DFT results

The V<sub>N</sub>–B<sub>Al</sub> center in wurtzite aluminium nitride (P6<sub>3</sub>mc, No. 186) (charge +1, atom: Al with 3 N at 1.88 to 1.90 Å, 1.9 Å from the defect) was studied in PBEsol ΔSCF on r²SCAN geometries (remark: such values missed their lab check, which had only other elements), where its Al 2p core-level shift (CLS) referenced to the ideal bulk crystal equals 0.41 eV. Ti randomly substituted for Al in titanium trialuminide (I4/mmm, No. 139) (D0₂₂-type, defect concentration 4% on the aluminum sublattice, 3.1 per 100 sites overall) was studied in LDA on PBEsol geometries, where its N(E<sub>F</sub>) equals 0.51 states/(eV atom).